Calculated properties

crystal  space group  case  theory  remark  result
trigonal BaMgAu2Al2  P-3m1  -  LDA  doubtful: it includes the strain energy of another functional's geometry  formation energy per atom -0.62 eV/atom
CaPb2SnTe4  P4/mmm  +1.2% biaxial strain in the (001) plane  r²SCAN  -  cell parameter a 4.620 Å; length of lattice vector c 12.98 Å; mass density 6.495 g/cc; mean distance to the closest neighbouring atom 3.243 Å; minimum first-shell distance around Ca 3.244 Å; maximum first-shell Ca–neighbour separation r_max 3.267 Å